Computed values

α-Sb2O3, biaxial ε∥ = +0.5%, (001) plane / r²SCAN+D3(BJ) / energy difference ΔE with respect to the unstrained lattice 0.017 meV atom⁻¹ / mean biaxial stress (tension positive) 0.265 GPa
Al3InN4 (space group P63mc), +1% biaxial strain in the (0001) plane / GGA-PBEsol / energy difference ΔE with respect to the unstrained lattice 2.610 meV atom⁻¹ / mean biaxial stress (tension positive) 3.694 GPa
Fe7Ni (space group Im-3m), [110] axis strained uniaxially by +1.5% / EAM (force field) / energy difference ΔE with respect to the unstrained lattice 1.623 meV atom⁻¹ / longitudinal stress in uniaxial tension (+) or compression (−) 2.985 GPa
MgZn4O5 (space group C2/m), -0.5% biaxial strain in the (001) plane / rigid-ion Morse (force field) / energy difference ΔE with respect to the unstrained lattice 0.538 meV atom⁻¹ / mean biaxial stress (tension positive) -1.892 GPa
Li2Ag4ZnPb (space group R-3m), biaxial ε∥ = -2.4%, (0001) plane / PET-OMat-S (machine-learned potential) / energy difference ΔE with respect to the unstrained lattice 6.891 meV atom⁻¹ / mean biaxial stress (tension positive) -2.573 GPa
Pt3NiGe2Si2 (space group Pm), biaxial ε∥ = -2.4%, (001) plane / PET-OMat-S (machine-learned potential) / energy difference ΔE with respect to the unstrained lattice 12.90 meV atom⁻¹ / mean biaxial stress (tension positive) -5.651 GPa
RuCuAl2 (space group Cmme), [100] axis strained uniaxially by -2.4% / MACE-MPA-0 (machine-learned potential) / energy difference ΔE with respect to the unstrained lattice 8.231 meV atom⁻¹ / longitudinal stress in uniaxial tension (+) or compression (−) -8.422 GPa
InGaAlSb3 (space group P3m1), biaxial ε∥ = -3.6%, (0001) plane / PET-OMat-S+D3(BJ) (machine-learned potential) / energy difference ΔE with respect to the unstrained lattice 25.84 meV atom⁻¹ / mean biaxial stress (tension positive) -3.860 GPa
Ge2Sb2Te5 (space group Cm), [001] axis strained uniaxially by +3% / r²SCAN / energy difference ΔE with respect to the unstrained lattice 4.272 meV atom⁻¹ / longitudinal stress in uniaxial tension (+) or compression (−) 1.331 GPa
Ag4CuNiSn2 (space group Pm), (001) biaxial strain, ε∥ = -3.6%, ε⊥ = 0 / MACE-MPA-0 (machine-learned potential) / energy difference ΔE with respect to the unstrained lattice 31.08 meV atom⁻¹ / mean biaxial stress (tension positive) -8.840 GPa
Mg3Sb2 (space group P-3m1), biaxial ε∥ = +1%, (11-20) plane / PBEsol+D3(BJ) / energy difference ΔE with respect to the unstrained lattice 1.280 meV atom⁻¹ / mean biaxial stress (tension positive) 0.813 GPa
ordered Ga0.5Al1.5O3 (space group R3), biaxial ε∥ = +1.5%, (11-20) plane / GGA-PBEsol / energy difference ΔE with respect to the unstrained lattice 5.309 meV atom⁻¹ / mean biaxial stress (tension positive) 6.605 GPa